Calculated properties

PBEsol predicts that C at the coincidence interface of Ir(111) with N-terminated TiN(111) (one solute atom per 1.02 nm², matched at 16:13 surface cells, rotated by 13.9°, TiN strained by 0.8% and 0.8%) (remark: the same calculation in r2SCAN missed its lab check; an idealized interface, with no sites tried inside the TiN) has an effect of solute on work of separation, per solute atom, Rice-Wang (positive = cohesion-enhancing, negative = embrittling), TiN-side fracture surface carrying the solute of -1.09 eV.